First-principles data

Calculations on a perite PbBiO2Cl(110) slab (t_film = 5.1 Å) with LAK yield an EA of 2.15 eV. With DFT-r2SCAN, we obtain for an Ag1 Bi2 Cu1 In2(110) slab (space group F222, #22) (t_film = 7.2 Å) a theoretical energy gap of 0.00 eV. With WC, we obtain for β′-MoO3 (remark: doubtful: it includes the strain energy of another functional's geometry) an enthalpy of formation of -2.08 eV atom⁻¹. As measured, MoO3 (orthorhombic, Pnma) has a formation enthalpy of -745 kJ/mol (298 K). Calculations on Co substituting for Cr in NbCrN (space group P4/nmm) (1 in 8) with vdW-DF2 (remark: doubtful: it includes the strain energy of another functional's geometry) yield a substitution energy E_sub of 0.45 eV.